crystal	space group	system	functional	remark	result
UPt2In	I4/mmm, #139	biaxially strained by +3% in the (001) plane, cell otherwise fixed	HSE06	-	density of states within about 0.4 eV of the Fermi level 0.534 states/eV per atom; largest spin moment on one atom 1.973 μB
TiMo3W2PtAl	Pm	-	r²SCAN	-	volume 15.5 Å³ per atom
Ca2AlNbO6	Fm-3m	-	r²SCAN	-	mean electron mass 0.86 electron masses
MnFeCo16	C2/m	-	HSE06	-	calculated band gap 0.00 eV
Ca2BiI	P4/mmm, #123	67% unlike-species pairs, P2/m ordering	PBEsol	-	density of states within about 0.4 eV of the Fermi level 0.151 states/eV per atom; energy relative to the R-3m order 43.71 meV/atom
C16H4F6P2O2	P-1	-	r²SCAN+rVV10	-	energy of formation -0.42 eV per atom
Cd3PbS4	Pm-3m, #221	-	r²SCAN	-	lattice constant a 5.596 Å; density 6.374 g/cm³; mean distance to the nearest neighbour 2.798 Å
Sr2YBiO2Te3	Cm, #8	ε_biax = -2.4% in the (001) plane	PBEsol	-	volume 26.0 Å³ per atom
Li2MoS4	I-42m	-	rev-vdW-DF2	-	hole mass (harmonic mean over directions) 1.402 m_e
SrHfGe2O6	F-43m	on the lattice of SrHfPb2O6	LDA	doubtful	mean electron mass 0.41 electron masses
PbZn6Te7	R3m, #160	-	PET-OMat-S (machine-learned potential)	-	volume 31.7 Å³ per atom
Hg4SSe2Te	P-4m2, #115	-	PBEsol	-	elastic constant C44 20.72 GPa; Poisson's ratio (Hill average) 0.372; longitudinal speed of sound in a polycrystal 2.964 km/s; transverse speed of sound in a polycrystal 1.338 km/s; elastic Debye temperature 145.5 K
C10H8Br2Cl2N2Pt	P-1, #2	-	r²SCAN+D3(BJ)	-	lowest optical phonon at the zone centre (negative if imaginary) 38.12 cm⁻¹
NaNdO2	R-3m, #166	at 9 gigapascals	PBEsol	-	density of states within about 0.2 eV of the Fermi level 1.050 states/eV per atom; mean Fermi velocity 0.694 10⁵ m/s; spin polarisation near the Fermi level 100 %; largest spin moment on one atom 2.829 μB
SnSiP2	I-42d, #122	-	MS1	-	density of states within about 0.2 eV of the Fermi level 0.084 states/eV per atom
CO2	Pbcn, #60	ε_biax = -0.75% in the (100) plane	rVV10	-	energy relative to the unstrained cell 0.098 meV/atom; mean in-plane stress, positive in tension -0.150 GPa